First-principles data

MgPt2Ga (P63/mmc), neutral Mg-on-Ga antisite, 32-atom cell by DFT (PBEsol) → electronic density of states near the Fermi level (within about 0.4 eV) 0.397 states/eV per atom
Cr2NiB2 (P4/mbm, #127), neutral Cr-on-Ni antisite, periodic cell with 40 atoms by AM05 → electronic density of states near the Fermi level (within about 0.4 eV) 0.737 states/eV per atom
corundum-type Ti2O3 (R-3c, #167) by OFR2 (remark: doubtful: it includes the strain energy of another functional's geometry) → ΔEf -3.0 eV atom⁻¹ [experimental value: formation enthalpy -1516.5 kJ/mol]
TiBi4 (P4/mcc, #124) by vdW-DF (remark: doubtful) → electronic density of states near the Fermi level (within about 0.2 eV) 0.699 states/eV per atom
Cd3Zn2Te5 (Cm, #8), (010) surface plane, film thickness 8.9 Å by HSE06 hybrid DFT → mean nearest-neighbor separation 2.677 Å, separation of the film's two opposite outermost atomic planes 7.343 Å, separation of the closest pair of atoms 2.602 Å
WMoSSe3 (Pmm2, #25), Sb dopant on a S site, 1/8 substitution by DD-PBE0 (remark: doubtful: the k-mesh, or the interpolation on it, may be too coarse) → theoretical widest DOS gap near the Fermi level EF 0.851 eV, net magnetic moment of the simulation cell (spin only) 1 μB, maximum site-projected spin moment 0.103 μB
CoPt2Cu2 (R-3m, #166), (10-11) surface plane, film thickness 9.2 Å by DFT-LDA (remark: doubtful: it includes the strain energy of another functional's geometry) → E_surf 2.6 J m⁻²
V7Ru5 (Cmmm, #65) by PET-MAD-S 1.6 (machine-learned potential) (remark: without LO-TO splitting) → maximum zone-center phonon frequency (no LO-TO splitting) 296 cm-1
BaBiCuS3 (Cmcm) by optPBE-vdW → onset energy of strong light absorption (abs. coeff. 10/μm) 2.145 eV, reflectance (589 nm) 33.66 %, real part of the complex refractive index at 589 nm 3.704, k (589 nm) 0.453, real part of the complex refractive index at 193 nm 1.529, k (193 nm) 1.877
AgS2 (Pa-3, #205), neutral Ag-site vacancy, periodic cell with 24 atoms by r2SCAN meta-GGA → electronic density of states near the Fermi level (within about 0.4 eV) 0.433 states/eV per atom
NbAuAl (P-6m2, #187), (11-20) surface plane, film thickness 10.9 Å by r2SCAN+D3(BJ)+SOC (remark: doubtful: the smearing may have much effect on the result) → workfunction 4.7 eV
Ga2Al3N4P (R3m), neutral Al vacancy (site 2 of 3), 30-atom cell, from the pure elements by PET-OMAD-S (machine-learned potential) → defect formation enthalpy ΔHf 0.6 eV